a-Al2O3 on a-SiO2, O atom (bonded to 1 H at 0.98 Å and 2 Al at 1.80 to 1.81 Å; bonded to the added H; 0.5 Å into the amorphous SiO2 from the interface) at interstitial H (charge +1; 1.5 Å into the amorphous SiO2 from the interface) in a stack | HSE06 hybrid DFT (remark: one small model of the interface; includes a wider rearrangement of the stack) | ground-state O partial charge from intrinsic atomic orbitals -0.79 e
SiO2 on (001) silicon (model 2), O atom (bonded to 2 Si at 1.69 Å with an angle of 139°; 2.0 Å into the Si from the interface) in a stack | HSE06 hybrid DFT (remark: one small model of the interface) | ground-state O partial charge from intrinsic atomic orbitals -0.87 e
HfO2 on Si(110) with an interfacial SiO2 layer, O atom (bonded to 3 Hf at 2.08 to 2.39 Å; 5.2 Å into the amorphous HfO2 from the SiO2/HfO2 interface nearest the channel's upper face) in a stack | HSE06 hybrid DFT (remark: one small model of the interface) | ground-state O partial charge from intrinsic atomic orbitals -0.82 e
Hf0.5Zr0.5O2 on Si(001) with an interfacial SiO2 layer, O atom (bonded to 1 Si at 1.67 Å, 1 Hf at 2.01 Å and 1 Zr at 2.36 Å; at the SiO2/Hf0.5Zr0.5O2 interface nearest the channel's upper face) in a stack | HSE06 hybrid DFT (remark: one small model of the interface) | ground-state O partial charge from intrinsic atomic orbitals -0.85 e
SiO2 on the {0001} faces of 4H-SiC (structural model 4), O atom (bonded to 2 Si at 1.63 to 1.64 Å with an angle of 134°; 5.4 Å into the amorphous SiO2 from the interface at the C face (000-1) of 4H-SiC) in a stack | HSE06 hybrid DFT (remark: one small model of the interface) | ground-state O partial charge from intrinsic atomic orbitals -0.92 e
film of SiO2 on (110) Si0.75Ge0.25 fully strained to Si, O atom (bonded to 2 Si at 1.62 to 1.63 Å with an angle of 145°; 5.5 Å into the amorphous SiO2 from the interface) in a stack | HSE06 hybrid DFT (remark: one small model of the interface) | ground-state O partial charge from intrinsic atomic orbitals -0.91 e
amorphous HfO2 on amorphous Al2O3, O atom (bonded to 1 Al at 1.80 Å and 2 Hf at 2.00 to 2.28 Å; 4.4 Å from the defect's centre; 1.4 Å into the amorphous HfO2 from the interface) at an O vacancy (charge +2; 1.0 Å into the amorphous Al2O3 from the interface) in a stack | HSE06 hybrid DFT (remark: one small model of the interface; includes a wider rearrangement of the stack) | ground-state O partial charge from intrinsic atomic orbitals -0.81 e
a-HfO2 on a-In3GaZn2O8, O atom (bonded to 1 Zn at 1.94 Å, 1 Hf at 2.09 Å and 1 In at 2.22 Å; 1.5 Å into the amorphous In3GaZn2O8 from the interface) in a stack | HSE06 hybrid DFT (remark: one small model of the interface) | ground-state O partial charge from intrinsic atomic orbitals -0.99 e